Calculations on N_S in galena (PbS) with hybrid DFT (HSE06) yield a distance from the N atom to its nearest neighbour, Pb (charge -1) of 2.28 Å and a displacement of the N atom from the lattice site (charge -1) of 0.54 Å.